Calculated properties

Crystal	Space group	Case	Functional	Remark	Result
Si	-	Fe at a substitutional site	r²SCAN with HSE06 band edges	a lower state may be missing; this method missed its lab check on levels	zero-phonon line (ZPL) for electron capture at q = +1 0.84 eV
Mg3CdTe4	P-43m	Si on Cd's site, an ordered alloy	HSE06	-	zero-phonon line for hole capture in charge state 0 1.44 eV; Franck–Condon relaxation energy on hole trapping by the 0 charge state 0.42 eV; avg. phonon energy (h⁺ capture at q = 0) 20 meV; Huang–Rhys factor (lower bound) for hole capture in the 0 charge state 21.4; ΔEb (classical, nonradiative hole capture, q = 0) 0.62 eV; emission peak energy for radiative hole capture in charge state 0 1.02 eV
cubic Y2O3	Ia-3, #206	Mn in an interstitial position	HSE06	a lower state may be missing; this method missed its lab check on levels	zero-phonon line (ZPL) for electron capture at q = +3 3.90 eV; E_rel (e⁻ capture at q = +3) 1.92 eV; PL peak position for radiative electron capture by the +3 charge state 1.98 eV; emission bandwidth at 300 K for electron capture by a center of charge +3 0.88 eV
CdTe (cadmium telluride)	-	substitutional Ru impurity at the Cd site	HSE06	-	zero-phonon line for hole capture in charge state -1 0.99 eV; Franck–Condon relaxation energy on hole trapping by the -1 charge state 0.14 eV; emission peak energy for radiative hole capture in charge state -1 0.85 eV; free-to-bound emission linewidth at 300 K (hole capture in charge state -1) 0.20 eV
ordered ZnSe0.25S0.75	P-43m, #215	Mn in an interstitial position, atomically ordered alloy	HSE06	a lower state may be missing; this method missed its lab check on levels	zero-phonon line for hole capture in charge state +1 2.16 eV; Franck–Condon relaxation energy on hole trapping by the +1 charge state 0.97 eV; avg. phonon energy (h⁺ capture at q = +1) 24 meV; Huang–Rhys factor (lower bound) for hole capture in the +1 charge state 40.8; ΔEb (classical, nonradiative hole capture, q = +1) 0.37 eV; emission peak energy for radiative hole capture in charge state +1 1.20 eV
Al7BN8	Cm, #8	substitutional Bi impurity at the Al site, chemically ordered alloy, 4b site, 4 N neighbors, mean bond length 1.88 Å	HSE06	-	zero-phonon line (ZPL) for electron capture at q = +1 3.05 eV; E_rel (e⁻ capture at q = +1) 0.79 eV; average phonon energy for electron capture in charge state +1 90 meV; lower bound on the HR factor for electron capture at charge +1 8.8; classical barrier for nonradiative electron capture in the +1 charge state 1.60 eV; PL peak position for radiative electron capture by the +1 charge state 2.26 eV
ordered Mg0.5Zn0.5O	Pmc2_1, #26	substitutional Mn impurity at the Zn site, atomically ordered alloy	HSE06	this method missed its lab check on levels	zero-phonon line (ZPL) for electron capture at q = +1 2.25 eV; E_rel (e⁻ capture at q = +1) 1.37 eV; average phonon energy for electron capture in charge state +1 78 meV; lower bound on the HR factor for electron capture at charge +1 17.6; classical barrier for nonradiative electron capture in the +1 charge state 0.14 eV; PL peak position for radiative electron capture by the +1 charge state 0.89 eV
alpha-Ga2O3	R-3c	interstitial Mn	DD-RSH-CAM	a lower state may be missing; this method missed its lab check on levels	zero-phonon line for hole capture in charge state +2 3.10 eV; Franck–Condon relaxation energy on hole trapping by the +2 charge state 1.67 eV; avg. phonon energy (h⁺ capture at q = +2) 66 meV; Huang–Rhys factor (lower bound) for hole capture in the +2 charge state 25.2; ΔEb (classical, nonradiative hole capture, q = +2) 0.31 eV; emission peak energy for radiative hole capture in charge state +2 1.43 eV
wurtzite CdS	-	Pd in an interstitial position	DD-RSH-CAM	a lower state may be missing; this method missed its lab check on levels	zero-phonon line (ZPL) for electron capture at q = +1 1.48 eV; E_rel (e⁻ capture at q = +1) 0.45 eV; average phonon energy for electron capture in charge state +1 24 meV; lower bound on the HR factor for electron capture at charge +1 18.8; classical barrier for nonradiative electron capture in the +1 charge state 0.60 eV; PL peak position for radiative electron capture by the +1 charge state 1.04 eV
polar orthorhombic HfO2	Pca2_1, #29	Mn in an interstitial position	r²SCAN with HSE06 band edges	a lower state may be missing	zero-phonon line (ZPL) for electron capture at q = +3 3.52 eV; E_rel (e⁻ capture at q = +3) 1.01 eV; average phonon energy for electron capture in charge state +3 61 meV; lower bound on the HR factor for electron capture at charge +3 16.6; classical barrier for nonradiative electron capture in the +3 charge state 1.56 eV; emission bandwidth at 300 K for electron capture by a center of charge +3 0.64 eV
fluorite CaF2	-	Pt in an interstitial position	DD-RSH-CAM	a lower state may be missing; this method missed its lab check on levels	zero-phonon line (ZPL) for electron capture at q = +2 6.74 eV; E_rel (e⁻ capture at q = +2) 2.44 eV; average phonon energy for electron capture in charge state +2 55 meV; lower bound on the HR factor for electron capture at charge +2 44.4; classical barrier for nonradiative electron capture in the +2 charge state 1.89 eV; PL peak position for radiative electron capture by the +2 charge state 4.30 eV
zinc-blende ZnS	-	W in an interstitial position	r²SCAN with HSE06 band edges	a lower state may be missing	zero-phonon line for hole capture in charge state +1 1.79 eV; Franck–Condon relaxation energy on hole trapping by the +1 charge state 0.35 eV; avg. phonon energy (h⁺ capture at q = +1) 30 meV; Huang–Rhys factor (lower bound) for hole capture in the +1 charge state 11.4; ΔEb (classical, nonradiative hole capture, q = +1) 1.50 eV; free-to-bound emission linewidth at 300 K (hole capture in charge state +1) 0.33 eV
ordered Mg0.5Zn0.5Se	P-4m2, #115	Pd in an interstitial position, atomically ordered alloy	r²SCAN+rVV10 with HSE06 band edges	a lower state may be missing	zero-phonon line (ZPL) for electron capture at q = +1 2.13 eV; E_rel (e⁻ capture at q = +1) 0.81 eV; emission bandwidth at 300 K for electron capture by a center of charge +1 0.49 eV
ordered Ga0.25Al0.75P	P-43m, #215	substitutional Ba impurity at the Al site, atomically ordered alloy	HSE06	a lower state may be missing; not checked against measurements	zero-phonon line (ZPL) for electron capture at q = 0 1.25 eV; E_rel (e⁻ capture at q = 0) 0.21 eV; average phonon energy for electron capture in charge state 0 36 meV; classical barrier for nonradiative electron capture in the 0 charge state 1.29 eV; PL peak position for radiative electron capture by the 0 charge state 1.04 eV; emission bandwidth at 300 K for electron capture by a center of charge 0 0.26 eV
rutile TiO2	-	substitutional Fe impurity at the Ti site	r²SCAN with HSE06 band edges	a charge may not be stable; this method missed its lab check on levels	zero-phonon line (ZPL) for electron capture at q = 0 2.22 eV; E_rel (e⁻ capture at q = 0) 1.14 eV; average phonon energy for electron capture in charge state 0 74 meV; lower bound on the HR factor for electron capture at charge 0 15.3; classical barrier for nonradiative electron capture in the 0 charge state 0.26 eV; emission bandwidth at 300 K for electron capture by a center of charge 0 0.72 eV
rhombohedral BaTiO3	-	substitutional Rh impurity at the Ti site	DD-RSH-CAM	a charge may not be stable	zero-phonon line (ZPL) for electron capture at q = 0 3.41 eV; E_rel (e⁻ capture at q = 0) 1.08 eV; average phonon energy for electron capture in charge state 0 74 meV; lower bound on the HR factor for electron capture at charge 0 14.6; classical barrier for nonradiative electron capture in the 0 charge state 1.24 eV; PL peak position for radiative electron capture by the 0 charge state 2.32 eV
Al2SbAs	P-4m2	Co on Al's site, an ordered alloy	HSE06	this method missed its lab check on levels	zero-phonon line (ZPL) for electron capture at q = 0 1.02 eV; E_rel (e⁻ capture at q = 0) 0.18 eV; average phonon energy for electron capture in charge state 0 34 meV; lower bound on the HR factor for electron capture at charge 0 5.4; classical barrier for nonradiative electron capture in the 0 charge state 0.96 eV; PL peak position for radiative electron capture by the 0 charge state 0.84 eV
α-As2Te3	C2/m, #12	substitutional Ni impurity at the As site, Wyckoff letter i, multiplicity 4, bonded to 6 Te, mean bond length 2.88 Å	r²SCAN+rVV10 with HSE06 band edges	a charge may not be stable; this method missed its lab check on levels	zero-phonon line for hole capture in charge state -1 0.43 eV; Franck–Condon relaxation energy on hole trapping by the -1 charge state 0.23 eV; avg. phonon energy (h⁺ capture at q = -1) 10 meV; Huang–Rhys factor (lower bound) for hole capture in the -1 charge state 23.6; ΔEb (classical, nonradiative hole capture, q = -1) 0.05 eV
bixbyite Sc2O3	-	Co in an interstitial position	r²SCAN with HSE06 band edges	a lower state may be missing	zero-phonon line (ZPL) for electron capture at q = +2 3.31 eV; E_rel (e⁻ capture at q = +2) 0.84 eV; average phonon energy for electron capture in charge state +2 68 meV; lower bound on the HR factor for electron capture at charge +2 12.3; classical barrier for nonradiative electron capture in the +2 charge state 1.83 eV; emission bandwidth at 300 K for electron capture by a center of charge +2 0.60 eV
ferroelectric LiNbO3	R3c	Mn on Li's site	DD-RSH-CAM	this method missed its lab check on levels	zero-phonon line (ZPL) for electron capture at q = +2 3.36 eV; E_rel (e⁻ capture at q = +2) 1.79 eV; average phonon energy for electron capture in charge state +2 70 meV; lower bound on the HR factor for electron capture at charge +2 25.5; classical barrier for nonradiative electron capture in the +2 charge state 0.34 eV; PL peak position for radiative electron capture by the +2 charge state 1.57 eV
ordered Sc0.125Al0.875N	Cm, #8	substitutional B impurity at the Sc site, atomically ordered alloy	r²SCAN with HSE06 band edges + a polaron self-interaction correction	-	zero-phonon line (ZPL) for electron capture at q = +1 4.27 eV; E_rel (e⁻ capture at q = +1) 1.25 eV; average phonon energy for electron capture in charge state +1 58 meV; lower bound on the HR factor for electron capture at charge +1 21.5; classical barrier for nonradiative electron capture in the +1 charge state 1.82 eV; emission bandwidth at 300 K for electron capture by a center of charge +1 0.71 eV
HfSiO4	I4_1/amd, #141	substitutional vanadium impurity at the Hf site	r²SCAN with HSE06 band edges	this method missed its lab check on levels	zero-phonon line (ZPL) for electron capture at q = 0 4.33 eV; E_rel (e⁻ capture at q = 0) 1.23 eV; average phonon energy for electron capture in charge state 0 67 meV; lower bound on the HR factor for electron capture at charge 0 18.3; classical barrier for nonradiative electron capture in the 0 charge state 1.94 eV; emission bandwidth at 300 K for electron capture by a center of charge 0 0.73 eV
1T-HfS2	-	substitutional Ir impurity at the Hf site	HSE06	-	zero-phonon line (ZPL) for electron capture at q = 0 1.68 eV; E_rel (e⁻ capture at q = 0) 0.32 eV; average phonon energy for electron capture in charge state 0 32 meV; lower bound on the HR factor for electron capture at charge 0 10.0; classical barrier for nonradiative electron capture in the 0 charge state 1.47 eV; PL peak position for radiative electron capture by the 0 charge state 1.36 eV
GaP (gallium phosphide)	-	substitutional Ag impurity at the Ga site	HSE06	may be too deep	zero-phonon line (ZPL) for electron capture at q = -1 1.28 eV; E_rel (e⁻ capture at q = -1) 0.14 eV; average phonon energy for electron capture in charge state -1 32 meV; lower bound on the HR factor for electron capture at charge -1 4.5; classical barrier for nonradiative electron capture in the -1 charge state 2.26 eV; PL peak position for radiative electron capture by the -1 charge state 1.14 eV